Calculated properties

## substitutional As on the Ga site near the As-terminated In0.5Ga0.5As(001) surface covered with Al2O3, 5.4 Å into the In0.5Ga0.5As from interface 2, lower As-terminated (001) In0.5Ga0.5As surface against Al2O3, 4 As nearest neighbours
DFT-HSE06 results
remark: one site in one model
total spin magnetic moment (q = 0): 0.00 μ_B
d_min of the As atom (bond to As, q = 0): 2.548 angstrom
Q(As) from IAO analysis, charge state 0: 0.20 e

## wurtzite ZnO in P63mc, no. 186, silver–indium defect pair (Ag_Zn–In_Zn), +1 charge state, S = 1/2, symmetry close to C1
DFT-HSE06 results
total silver spin population: 0.45 electrons
total indium spin population: 0.00 electrons
total oxygen spin population: 0.54 electrons
total zinc spin population: 0.01 electrons

## Pd diffusion along the coincidence interface of Ir(111) with O-terminated α-quartz SiO2(0001), periodic interface cell with 13:4 surface cells, 13.9° between the lattices, SiO2 strain -0.4% × -0.4%
DFT-r2SCAN results
remark: this method missed its lab check; an idealized interface
substitutional Pd energy relative to the most stable Pd site there: 0.00 eV
relative energy of the substitutional Pd–vacancy pair on Ir sites, referenced to the most stable Pd state there: 0.08 eV
energy of interstitial or interstitialcy Pd above the most favourable Pd configuration there: 0.18 eV

## SiCl4/Ni(111) adsorption system
optB88-vdW//rev-vdW-DF2 results
remark: the same calculation in rev-vdW-DF2 missed its lab check on binding energies
harmonic free energy of adsorption at 10 Pa and 200 °C: 0.60 eV
harmonic free energy of adsorption at 10 Pa and 300 °C: 0.83 eV
harmonic free energy of adsorption at 10 Pa and 400 °C: 1.05 eV